Computed values

* N on O's site in amorphous InGaZnO4 of low density (5.53 g/cm³), at an O site originally bonded to Ga at 1.90 Å, Zn at 2.02 Å, In at 2.11 Å, Zn at 2.12 Å: r²SCAN (remark: a learned potential made the glass; not checked against measurements, and a related check on crystals missed; the RPA puts such levels lower in energy; one site in one model) charge-state transition level (-/+) under the CBM 0.76 eV